At the r²SCAN level, Ba3FeSbO7 in I4mm shows a total magnetic moment per atom of 0.00 μB/atom.
According to r²SCAN+rVV10, InTe5 in Cm has a total magnetic moment per atom of 0.00 μB/atom.
According to r²SCAN, Ir3Sn7 in Im-3m has a total magnetic moment per atom of 0.00 μB/atom.
According to r²SCAN, SrMg2(PO4)2 in P-3 has a total magnetic moment per atom of 0.00 μB/atom.
At the r²SCAN+rVV10 level, HfAs2 in Pnma shows a total magnetic moment per atom of 0.00 μB/atom.
According to r²SCAN+rVV10, SrIn2I8 in C2 has a total magnetic moment per atom of 0.00 μB/atom.
At the HSE level, KCrV2O7 in P2/c (remark: the magnetic order is undecided) shows a total magnetic moment per atom of 0.27 μB/atom.
According to HSE, BaGa2GeS6 in P1 has a total magnetic moment per atom of 0.00 μB/atom.
According to HSE, CuHg2GaS4 in I-42m has a total magnetic moment per atom of 0.00 μB/atom.
According to r²SCAN, MnNi7 in P4/mmm has a total magnetic moment per atom of 1.07 μB/atom.
At the r²SCAN level, Sr7Hf(BO3)6 in R-3 shows a total magnetic moment per atom of 0.00 μB/atom.
At the r²SCAN level, BaRuO4 in I41/a shows a total magnetic moment per atom of 0.00 μB/atom.
According to r²SCAN+rVV10, Mg2CdTe3 in Cc has a total magnetic moment per atom of 0.00 μB/atom.
At the r²SCAN+rVV10 level, Al5P3Se3 in Pmm2 shows a total magnetic moment per atom of 0.00 μB/atom.
According to r²SCAN, LiPtAl2 in Fm-3m has a total magnetic moment per atom of 0.00 μB/atom.
At the r²SCAN level, Cd2V2O7 in C2/m shows a total magnetic moment per atom of 0.00 μB/atom.